Compound, System, Functional, Remark, Bader charge of Ir (ground state) [e], "Bader charge of Ir (with the core hole, counting its charge) [e]"
(111) surface of iridium with 25% of its fcc hollows occupied by oxygen in a 2×2 superstructure, "surface Ir atom (bonded to O and 9 Ir, and to C of the adsorbate; 1.1 Å below the adsorbate-free surface's top heavy atom) beside intact adsorbed Co(CO)3(NO), coverage 0.98 per nm²", r2SCAN on r2SCAN+rVV10 geometries, "partly dissociated, with a bond stretched by over 18%; at best metastable, as a reacted form is lower", 0.29, 0.12